DFT results

crystal	symmetry	case	functional	result
wurtzite AlN	P6$_3$mc	Li incorporated on the Al sublattice (Li$_{Al}$), charge -1, spin 1/2, about C3v symmetry, nucleus: N with 3 Al at 1.89 Å and 1 Li at 2.37 Å, with the most spin	HSE06	isotropic part of the nitrogen-14 hyperfine tensor 22.5 MHz; dipolar hyperfine coupling T of ¹⁴N (A∥ = A$_{iso}$ + 2T) 34.7 MHz; e²Qq/h (¹⁴N) 5.35 MHz; electric field gradient asymmetry parameter 0.00; net spin within the atom's Voronoi cell 0.742 electrons; s-projected spin magnetization within the atom's PAW sphere 0.017 electrons
beta-Si$_3$N$_4$	-	Tc incorporated on the Si sublattice (Tc$_{Si}$), charge 0, spin 1/2, about Cs symmetry, nucleus: N with 2 Si at 1.70 to 1.72 Å and 1 Tc at 1.87 Å, 1.87 Å from the atom with the most spin	PBEsol on HSE06 geometries	isotropic part of the nitrogen-14 hyperfine tensor -1.97 MHz; dipolar hyperfine coupling T of ¹⁴N (A∥ = A$_{iso}$ + 2T) -0.27 MHz; e²Qq/h (¹⁴N) 0.71 MHz; net spin within the atom's Voronoi cell 0.005 electrons
h-BN	-	Al–Be defect pair (Al$_{B}$–Be$_{B}$), at the measured lattice, charge +1, spin 1, about C1 symmetry, nucleus: N with 2 B at 1.42 Å and 1 Be at 1.55 Å, 2.54 Å from the atom with the most spin	DD-PBE0 on HSE06 geometries	isotropic part of the nitrogen-14 hyperfine tensor 5.47 MHz; dipolar hyperfine coupling T of ¹⁴N (A∥ = A$_{iso}$ + 2T) 3.15 MHz; e²Qq/h (¹⁴N) -1.83 MHz; net spin within the atom's Voronoi cell 0.128 electrons
wurtzite GaN	P63mc	B on Ga's site next to Mg on Ga's site, charge 0, spin 1/2, about C1 symmetry, nucleus: N with 4 Ga at 1.94 to 1.96 Å, 2.97 Å from the atom with the most spin	HSE06	isotropic part of the nitrogen-14 hyperfine tensor 4.37 MHz; dipolar hyperfine coupling T of ¹⁴N (A∥ = A$_{iso}$ + 2T) 2.45 MHz; e²Qq/h (¹⁴N) 0.17 MHz; electric field gradient asymmetry parameter 0.66; net spin within the atom's Voronoi cell 0.043 electrons; s-projected spin magnetization within the atom's PAW sphere 0.002 electrons